Calculated properties

Crystal, Case, Method, Remark, Result
the reaction dmbd* → CH3C(CH2)C(CH2)CH2* + H* on Ru(10-15), "dmbd: 2,3-dimethylbutadiene", harmonic transition-state theory on optB88-vdW//rev-vdW-DF2, the same calculation in rev-vdW-DF2 missed its lab check on barriers, "decadic logarithm of the forward rate coefficient in s⁻¹ at 200 °C 7.1; decadic logarithm of the forward rate coefficient in s⁻¹ at 300 °C 8.0; decadic logarithm of the forward rate coefficient in s⁻¹ at 400 °C 8.7; 300 °C reverse rate constant per site at unit coverages, log10(k/s⁻¹) 6.4; base-10 logarithm of the reactive sticking coefficient at 300 °C 0.0"
"SiHOCH3(ads) → CH3O(ads) + SiH(ads) on HfSi(210) (Si termination, cell axes b < c < a)", -, harmonic transition-state theory on optB88-vdW//rev-vdW-DF2, the same calculation in rev-vdW-DF2 missed its lab check on barriers, "decadic logarithm of the forward rate coefficient in s⁻¹ at 200 °C 9.2; decadic logarithm of the forward rate coefficient in s⁻¹ at 300 °C 10.0; decadic logarithm of the forward rate coefficient in s⁻¹ at 400 °C 10.5; 300 °C reverse rate constant per site at unit coverages, log10(k/s⁻¹) 9.4"
CH2NCC* dissociation into CH2* and CCN* on the Ni/Si-terminated NiSi(111) surface, -, harmonic transition-state theory on rev-vdW-DF2, this method missed its lab check on barriers, "decadic logarithm of the forward rate coefficient in s⁻¹ at 200 °C 1.0; decadic logarithm of the forward rate coefficient in s⁻¹ at 300 °C 3.4; decadic logarithm of the forward rate coefficient in s⁻¹ at 400 °C 5.2; 300 °C reverse rate constant per site at unit coverages, log10(k/s⁻¹) -4.0"
AlH(CH3)2* → Al(CH3)2* + H* on Al-terminated θ-CuAl2(001) with 21.9 Cu/nm² preadsorbed, surface cell area 1.46 nm², harmonic transition-state theory on r2SCAN+rVV10//rev-vdW-DF2, "the same calculation in rev-vdW-DF2 missed its lab check on clean surfaces' barriers; the surface itself rearranges; the layer rearranges into a lower form than its reference; it may split as it lands; the layer has a lower arrangement that the search missed; the barrier may be too high, as the path starts above the reactants' lowest state; counts from the reactant's rearranged layer; the layer is metastable", decadic logarithm of the forward rate coefficient in s⁻¹ at 200 °C 8.7; decadic logarithm of the forward rate coefficient in s⁻¹ at 300 °C 9.7; decadic logarithm of the forward rate coefficient in s⁻¹ at 400 °C 10.3
(CH3)3CNH(ads) → (CH3)3CN(ads) + H(ads) on Al-terminated Al3Ta(110), -, harmonic transition-state theory on optB88-vdW//rev-vdW-DF2, the same calculation in rev-vdW-DF2 missed its lab check on barriers, "decadic logarithm of the forward rate coefficient in s⁻¹ at 200 °C 2.1; decadic logarithm of the forward rate coefficient in s⁻¹ at 300 °C 4.0; decadic logarithm of the forward rate coefficient in s⁻¹ at 400 °C 5.4; 300 °C reverse rate constant per site at unit coverages, log10(k/s⁻¹) 5.1"
BF3(a) → BF2(a) + F(a) on the Mo(321) facet, -, harmonic transition-state theory on r2SCAN+rVV10//rev-vdW-DF2, the same calculation in rev-vdW-DF2 missed its lab check on barriers, "decadic logarithm of the forward rate coefficient in s⁻¹ at 200 °C 10.5; decadic logarithm of the forward rate coefficient in s⁻¹ at 300 °C 10.9; decadic logarithm of the forward rate coefficient in s⁻¹ at 400 °C 11.2; 300 °C reverse rate constant per site at unit coverages, log10(k/s⁻¹) 5.1; base-10 logarithm of the reactive sticking coefficient at 300 °C 0.0"
HI_ads → H_ads + I_ads on the (110) surface of tungsten, -, harmonic transition-state theory on optB88-vdW//rev-vdW-DF2, the same calculation in rev-vdW-DF2 missed its lab check on barriers; the saddle is mainly another motion than the bond's breaking, "decadic logarithm of the forward rate coefficient in s⁻¹ at 200 °C 12.5; decadic logarithm of the forward rate coefficient in s⁻¹ at 300 °C 12.5; decadic logarithm of the forward rate coefficient in s⁻¹ at 400 °C 12.6; 300 °C reverse rate constant per site at unit coverages, log10(k/s⁻¹) -7.5; base-10 logarithm of the reactive sticking coefficient at 300 °C 0.0"
the reaction SiCl2CH2CHCH2* → CH2CHCH2* + SiCl2* on Si-terminated PtSi(011) (axes b < a < c), -, harmonic transition-state theory on optB88-vdW//rev-vdW-DF2, the same calculation in rev-vdW-DF2 missed its lab check on barriers, "decadic logarithm of the forward rate coefficient in s⁻¹ at 200 °C 1.9; decadic logarithm of the forward rate coefficient in s⁻¹ at 300 °C 4.1; decadic logarithm of the forward rate coefficient in s⁻¹ at 400 °C 5.7; 300 °C reverse rate constant per site at unit coverages, log10(k/s⁻¹) 5.8"